DFT results

formula, case, theory, total intrinsic atomic orbital charge on the outer waters [e]
[In(NCS)(H2O)5]²⁺ in aqueous solution, "octahedral, singlet, ligand bound by 1 N; ligand, in any protonation state: thiocyanate", ωB97M-V/SMD//B3LYP-D4 with 12 explicit outer waters, 0.76